First-principles data

DFT-PBEsol run on TiLi2MgS4 (I-42m) finished: elastic stiffness c13 = 33.79 GPa, elastic stiffness c33 = 47.05 GPa, elastic stiffness c44 = 14.67 GPa, Poisson's ratio (Voigt–Reuss–Hill average) = 0.358, polycrystalline longitudinal sound velocity = 5.243 km/s, transverse wave speed c_T in a polycrystalline solid = 2.464 km/s
PET-OMat-S (machine-learned potential) run on MoRh (P4/mmm), -2.4% biaxial strain in the (001) plane, other dimensions held finished: strain energy = 33.59 meV atom⁻¹, direction-averaged in-plane stress σ_ip (positive for tension) = -16.21 GPa
PET-OMAD-S (machine-learned potential) run on Y3Sc3Al2N8 (R3m) finished: average volume per atom = 12 Å3/atom
DFT-PBEsol run on Mg7BeS6Se2 (P3m1) finished: ΔH_f = -1.3 eV/atom
DFT (r2SCAN) run on Ba4SbBr5 (C2/m) finished: ΔH_f = -2.3 eV/atom
DFT (LDA) run on AlCu4Ni2 (C2/m) (remark: doubtful: it includes the strain energy of another functional's geometry) finished: ΔH_f = -0.1 eV/atom
DFT-PBEsol run on In6N4PAs (P3m1), at 6 GPa finished: average volume per atom = 18 Å3/atom
hybrid DFT (HSE06) run on ordered HgSe0.125S0.375Te0.5 (C2) finished: computed band-gap energy = 0.0 eV